Calculated properties

Q: What does PBEsol give for P incorporated on the Se sublattice in La₅CSe₄ in I4, #79 (1 in 12)?
A: The density of states within about 0.4 eV of the Fermi level is 0.442 states/eV per atom.